First-principles data

1. tetragonal BaYZn₂ in P4/mmm: DFT-r2SCAN volume 27.4 Å³ per atom
2. monoclinic Li₂GeSe₃ in Cc: DFT-r2SCAN electron mass (at 14° from c) 0.26 m_e, electron mass (at 14° from the normal to the bc plane) 0.92 m_e, electron mass (along b) 3.9 m_e